Ca2Sb (I4/mmm): calculated and measured properties

### Lattice constant c
| source | value | notes |
|---|---|---|
| DFT-PBE | 16.76 Å | calculated |
| DFT-PBEsol | 16.56 Å | calculated |
| lab | 16.39 Å | tetragonal |

### Lattice constant a
| source | value | notes |
|---|---|---|
| DFT-PBE | 4.784 Å | calculated |
| DFT-PBEsol | 4.705 Å | calculated |
| lab | 4.69 Å | tetragonal |